DFT results

diamond-cubic germanium, B interstitial, charge state -1
functional: r2SCAN meta-GGA
remark: rough, as its electronic state depends on the k-points
nearest-neighbor B–Ge distance: 2.01 angstrom
k_stretch(B–Ge) for the nearest Ge: 11.1 eV/Å²
interatomic distance r_B–Ge (2nd nearest Ge): 2.06 angstrom
B–Ge stretching force constant for the 2nd nearest Ge atom: 8.7 eV/Å²
distance from B to each of its 3rd to 4th closest Ge neighbors: 2.15 angstrom
B–Ge stretching force constant for the 3rd to 4th nearest Ge atoms: 4.8 eV/Å²